We ran r²SCAN+rVV10 on the reaction O-H* + Hf(OiPr)4 → O-Hf(OiPr)3* + iPrOH (Hf(OiPr)4 = tetraisopropoxohafnium) on O-terminated TiN(111) with 1 ML O on the sites of the next N layer and H on 1/3 of the O atoms (simulation cell cross-section 1.62 nm²) (remark: not checked against measurements) and found that its reaction energy to the adsorbed products, relative to the separated reactants is -2.75 eV, its ΔE<sub>rxn</sub> (separated reactants → separated products) is -1.45 eV and its energy required to desorb the gaseous product is 1.30 eV. We ran rev-vdW-DF2//r²SCAN+rVV10 on the reaction Ru(chd)(cymene·H)* + H2 → Ru(cymene·H)(H2)* + chd on amorphous WO3 with 4.1 OH per nm² (a model of tungsten's native oxide), carrying the product of O-H* + Ru(cymene)(chd) → O-Ru(chd)(cymene·H)* (1.46 nm² cell) (remark: not checked against measurements; one patch of a glass that a learned potential made) and found that its ΔE<sub>rxn</sub> (separated reactants → separated products) is 0.82 eV. We ran optB88-vdW//r²SCAN+rVV10 on the reaction Si-H* + Hf(MeCp)2Me(OMe) → Si-Hf(MeCp)2(OMe)* + CH4 (Hf(MeCp)2Me(OMe) = methoxo(methyl)bis(methylcyclopentadienyl)hafnium) on SiO<sub>2</sub>(101) in the α-cristobalite phase functionalized with Si-H groups at 4.9 nm⁻² (simulation cell cross-section 1.63 nm²) (remark: not checked against measurements) and found that its reaction energy to the adsorbed products, relative to the separated reactants is -1.25 eV, its ΔE<sub>rxn</sub> (separated reactants → separated products) is -1.01 eV and its energy required to desorb the gaseous product is 0.24 eV. When the reaction Hf(NEtMe)4 → HfC9H24N3* + C3H8N* (Hf(NEtMe)4 = tetrakis(ethylmethylamido)hafnium) on bare (010) surface plane of NiSi (Pnma indexing, shortest cell edge along b) (simulation cell cross-section 2.26 nm²) is calculated with optB88-vdW//r²SCAN+rVV10 (remark: not checked against measurements; the slab has a lower form), the reaction energy to the adsorbed products, relative to the separated reactants is -2.94 eV.